First-principles data

VTaNbC3 (space group Imm2) was studied in DFT-PBE, where its density of states within about 0.2 eV of the Fermi level equals 0.455 states/eV per atom.
Within PBE+D3(BJ), ordered NbS0.5Se1.5 (space group P3m1, #156) is found to have a lattice constant a of 3.393 Å and a lattice constant c of 12.42 Å.
In2NAs (space group R3m) was studied in PW91, where its calculated band gap equals 0.00 eV.
A neutral O vacancy in O'3-NaNiO2 (space group C2/m) (36-atom cell) was studied in DFT-PBEsol, where its density of states within about 0.4 eV of the Fermi level equals 0.309 states/eV per atom, its spin polarisation near the Fermi level equals 39.82 %, its net spin moment of the cell equals 8.286 μB and its largest spin moment on one atom equals 0.945 μB.
Within DFT-PBE, a neutral vacancy on the ruthenium sublattice in Ru2CoAl3 (space group Cmmm, #65) (supercell of 24 atoms) (remark: doubtful) is found to have a density of states within about 0.4 eV of the Fermi level of 0.602 states/eV per atom.
Within LDA (VWN), the (100) TiSi surface (space group Cmmm, #65) (t_film = 10.9 Å) (remark: doubtful: it includes the strain energy of another functional's geometry) is found to have a surface energy of 2.02 J/m².
A neutral Te vacancy (site 2 of 3) in a sheet of Bi2Sb2S3Te3 (20-atom cell, from the pure elements) was studied in DFT-r2SCAN (remark: doubtful: it includes the strain energy of another functional's geometry), where its defect formation energy equals 1.89 eV.
Al8P4SbAs3 (space group R3m) was studied in DFT-PBEsol, where its volume equals 22.4 Å³ per atom.
Within DFT-PBEsol, RuCo3Ni2 (space group P3m1, #156) is found to have an energy of formation of 0.09 eV per atom.
Within DFT-r2SCAN, LuBiV2O8 (space group I-4, #82) is found to have an energy of formation of -2.70 eV per atom.
A neutral vacancy on the selenium sublattice in ordered CdS0.5Se0.5 (space group P3m1, #156) (supercell of 36 atoms) was studied in DFT-PBEsol, where its mean outward shift of the defect site's first shell of neighbours equals -0.287 Å and its largest shift of a host atom equals 0.657 Å.
Within DFT (LDA), a (110)-oriented slab of CeTe (~8 Å thick, outermost Ce replaced by Y) is found to have a net moment of 0.17 μB per atom.
Within HSE06@PBE, ordered Cs0.5Na0.5Cl (space group R-3m, #166) is found to have a calculated band gap of 5.85 eV.
Within DFT-PBE, a neutral vacancy on the antimony sublattice in NiAs-type PtSb (space group P63/mmc, #194) (supercell of 32 atoms) is found to have a mean outward shift of the defect site's first shell of neighbours of 0.087 Å and a largest shift of a host atom of 0.118 Å.
In4SbAs3 (space group P-43m) was studied in DFT (LDA) (remark: doubtful: it includes the strain energy of another functional's geometry), where its energy of formation equals -0.15 eV per atom.
the (0001) beta-Ge3N4 surface (space group P63/m, #176) (t_film = 7.7 Å) was studied in HSE06@PBE, where its electron affinity equals 4.74 eV.